Crystal & Space group & Case & Theory & Remark & Calculated band gap [eV] \\
\hline
hexagonal TiHfGe(10$\bar{1}$0) surface & P$\bar{6}$2m & 18.2 Å thick layer & PBEsol & - & 0.00 \\
triclinic Pb$_7$S$_2$Se$_2$Te$_3$ & P$\bar{1}$ & - & HSE06 & - & 0.84 \\
hexagonal potassium chromite (KCrO$_2$) & P6$_3$/mmc & - & PBEsol+DMFT & not the ground state & 2.67 \\
orthorhombic Mo$_2$W$_3$Nb(110) surface & Imma & 8.1 Å thick layer & vdW-DF3-opt2 & - & 0.00 \\
GaZnTi & - & (11$\bar{2}$0) thin film, roughly 8 Å in thickness, outermost Ga sites occupied by In & HSE06 & - & 0.00 \\
cubic Ag$_3$Te & Pm$\bar{3}$m & - & HSE06 & - & 0.00 \\
Al$_2$Ag$_4$La & - & (100) thin film, around 10 Å in thickness, indices relative to the ordered structure's axes, outermost Ag exchanged for Cu & HSEsol & - & 0.00 \\
rhombohedral TiNa$_2$TeO$_6$ & R3 & - & PBE0 & - & 5.21 \\
monoclinic Be$_2$MgSe$_3$(010) surface & Cc & 5.8 Å thick layer & revTPSS & - & 2.52 \\
tetragonal Au$_2$IrMg$_3$(110) surface & P4/mmm & 4.4 Å thick layer & HSE06 & - & 0.00 \\
tetragonal SnZn$_2$Sc$_2$(100) surface & P4/mbm & 6.8 Å thick layer & HSE06 & - & 0.00 \\
rhombohedral tin sesquiselenide (Sn$_2$Se$_3$) & R$\bar{3}$m & - & PBEsol+D3(BJ) & - & 0.00 \\
Sc2InS & R-3m & (11-20) surface, 5.3 Å film & HSE06 & - & 0.00 \\
orthorhombic PdPtMn$_2$(110) surface & Pmmm & 8.9 Å thick layer & PBEsol+DMFT & not the ground state & 0.00 \\
RbNaPb2As2 & P3m1 & (11-20) surface, 4.3 Å film & HISS & - & 1.31 \\
monoclinic CdSbO$_2$F & P2$_1$/m & 2D slab, 2-layer-thick film & HSE06+D3 & - & 3.10 \\
triclinic ZrS$_2$IBr & P$\bar{1}$ & - & TM & - & 1.36 \\
Ni4Au & C2/m & - & PBEsol & doubtful: it relaxed to a cell whose proportions differ from the given one's by over 8% & 0.00 \\
hexagonal SnPt$_3$(0001) surface & P6$_3$/mmc & 9.2 Å thick layer & HSE12s & - & 0.00 \\
NbMoAs2 & Pc & - & r2SCAN+SOC & - & 0.00 \\
monoclinic Ga$_4$Co$_3$ & C2/m & - & HISS & - & 0.00 \\
orthorhombic Co$_2$FeB$_4$ & Immm & - & HISS & - & 0.00 \\
triclinic Cu$_2$GeSTeSe & P1 & - & rMS-RPBEl & - & 0.00 \\
orthorhombic astatine (At) & Cmce & 2D slab, 3-layer-thick film & HSE12s & - & 1.34 \\
CaMg5Al2 & C2/m & - & HSE06 & - & 0.00 \\
tetragonal Au$_2$MnMg & P4/mmm & - & HSE06 & - & 0.00 \\
TiIrCuAl & F-43m & - & HSE06 & - & 0.00 \\
cubic PtSrBa(110) surface & F$\bar{4}$3m & 15.8 Å thick layer & PBEsol & - & 0.00 \\
tetragonal In$_9$RbCs$_2$ & I$\bar{4}$m2 & - & r2SCAN & - & 0.15 \\
Ba2SiO2S2 & P21/m & (010) surface, 15.1 Å film & HSE06 & - & 4.41 \\
monoclinic SnAuSbTe$_3$(010) surface & P2$_1$/m & 4.3 Å thick layer & r2SCAN & - & 0.94 \\
orthorhombic BFO & - & - & r2SCAN+rVV10 & not the ground state & 0.26 \\